Calculated properties

TiMo<sub>3</sub>N<sub>4</sub> (#10), -2.4% biaxial strain parallel to (100), zero out-of-plane strain by r²SCAN -> density of states within about 0.2 eV of the Fermi level 0.406 states/eV per atom, energy relative to the unstrained cell 33.91 meV/atom, mean in-plane stress, positive in tension -23.80 GPa
TiSiN<sub>2</sub>O (#9) by LDA -> volume 13.8 Å³ per atom